According to LDA (VWN), the point defect Ga_{Ru}^0 in GaRu3 in P6_3/mmc, No. 194 (periodic cell with 24 atoms) has a DOS near EF (about ±0.4 eV) of 1.259 states/eV per atom.

At the GGA-PBEsol level, GaCo3HfTa in P-6m2, No. 187 shows a DOS near EF (about ±0.4 eV) of 1.197 states/eV per atom.

At the GGA-PBE level, a vanadium atom occupying a Zr lattice site in ZrHf3C4 in Pmmm, No. 47 (site fraction 1/4) shows a DOS near EF (about ±0.4 eV) of 0.193 states/eV per atom.

According to GGA-PBE, the point defect Zn_{Pt} in C1b PtMnSb (with 25% zinc) has a DOS near EF (about ±0.4 eV) of 0.319 states/eV per atom, a near-EF spin polarization of 14.93 %, a total spin moment per cell of 17.77 Bohr magnetons and a largest local spin magnetic moment μ_spin of 3.980 Bohr magnetons.

According to DFT-LDA, a neutral O interstitial in LaPd2Ge2 in I4/mmm (25-atom cell) has a DOS near EF (about ±0.4 eV) of 0.520 states/eV per atom.

According to rev-vdW-DF2, Ti3TaC4 in C2/m, No. 12 has a DOS near EF (about ±0.4 eV) of 0.230 states/eV per atom.

At the GGA-PBE level, Mn2ZnSe4 in I4_1/amd, No. 141 shows a DOS near EF (about ±0.4 eV) of 0.444 states/eV per atom, a near-EF spin polarization of 60.51 % and a largest local spin magnetic moment μ_spin of 3.769 Bohr magnetons.

At the GGA-PBE level, the point defect Mn_{Ir} in Ga3Ir in P4_2/mnm, No. 136 (with 25% manganese) shows a DOS near EF (about ±0.4 eV) of 0.313 states/eV per atom.

According to GGA-PBE, the point defect Zr_{Hf} in TiHfN2 in P4/mmm, No. 123 (with 25% zirconium) has a DOS near EF (about ±0.4 eV) of 0.419 states/eV per atom.

At the LAK level, WMoTa4C2N4 in Cm, No. 8 shows a DOS near EF (about ±0.4 eV) of 0.155 states/eV per atom.

According to AM05, the point defect Nb_{Ti}^0 (site 2 of 3) in NbTi3B4 in Pm, No. 6 (biaxially strained by -2.4% in the (010) plane (ordered-cell indices), supercell of 32 atoms) has a DOS near EF (about ±0.4 eV) of 0.445 states/eV per atom.

According to DFT-LDA, the point defect Li_{i}^0 in Mo2WTaSe8 in P3m1, No. 156 (periodic cell with 36 atoms) has a DOS near EF (about ±0.4 eV) of 0.320 states/eV per atom.

At the GFN1-xTB (tight binding) level, the point defect H_{i}^0 in NbS2 in P6_3/mmc, No. 194 (periodic cell with 24 atoms) shows a DOS near EF (about ±0.4 eV) of 0.830 states/eV per atom.

According to PBE+D3(BJ), the point defect Sc_{Ta} in MoTaS2Se2 in P3m1, No. 156 (site fraction 1/4) has a DOS near EF (about ±0.4 eV) of 0.270 states/eV per atom.

At the r2SCAN meta-GGA level, the point defect Al_{B} in Rh3ScB in R-3m, No. 166 (site fraction 1/7) shows a DOS near EF (about ±0.4 eV) of 0.518 states/eV per atom.

At the GGA-PBEsol level, PbSiGe2 in R3m, No. 160 shows a DOS near EF (about ±0.4 eV) of 0.163 states/eV per atom.

At the RPBE level, CuAl3 in C2/m shows a DOS near EF (about ±0.4 eV) of 0.336 states/eV per atom.

At the PW91 level, the point defect B_{Si} (site 2 of 2) in SnSi2Ge3 in P3m1, No. 156 (site fraction 1/8) shows a DOS near EF (about ±0.4 eV) of 0.096 states/eV per atom.

At the GGA-PBEsol level, the point defect P_{C} (next to 1 Si and 3 V) in VSiC2 in P3m1, No. 156 (with 25% phosphorus) shows a DOS near EF (about ±0.4 eV) of 0.621 states/eV per atom, a near-EF spin polarization of 3.30 %, a total spin moment per cell of 0.413 Bohr magnetons and a largest local spin magnetic moment μ_spin of 0.225 Bohr magnetons.

At the r2SCAN+rVV10 level, the point defect Al_{Fe} in FeZr2 in I4/mcm, No. 140 (site fraction 1/8) shows a DOS near EF (about ±0.4 eV) of 0.963 states/eV per atom.

According to GGA-PBEsol, AlZrHf in Ima2, No. 46 has a DOS near EF (about ±0.4 eV) of 0.991 states/eV per atom.

At the GGA-PBE level, the point defect Pt_{Se}^0 in PtSeTe in P3m1, No. 156 (periodic cell with 27 atoms) shows a DOS near EF (about ±0.4 eV) of 0.295 states/eV per atom.

According to DFT-LDA, Sb substituting for Si (site 4 of 4) in ZrTiSi4 in Amm2 (1 in 20) has a DOS near EF (about ±0.4 eV) of 0.323 states/eV per atom.

At the LAK level, GaLaMg in P-62m, No. 189 shows a DOS near EF (about ±0.4 eV) of 0.384 states/eV per atom.